Computed values

| Crystal | Symmetry | Case | Theory | Result |
|---|---|---|---|---|
| cubic AuCo7 | Fm-3m | - | MACE-MPA-0 (machine-learned potential) | mean atomic volume 12 Å^3/atom |
| monoclinic Au2CdGeS2Se2 | C2 | - | DFT (PBEsol) | polycrystalline shear wave velocity 1.177 km s⁻¹; ΘD (elastic) 135.4 K |
| δ-Sb2Te | - | +1.6% [1-100] uniaxial strain, lateral dimensions fixed | r2SCAN+D3(BJ) | electronic DOS in a window of about ±0.2 eV centered on the Fermi energy 0.066 states/eV per atom; E_strained − E_unstrained 2.069 meV/atom; uniaxial stress σ (positive in tension) 1.322 GPa |
| Ba3PtAu2As3 | R32 | - | OFR2 | calculated VBM–CBM gap 0.0 eV |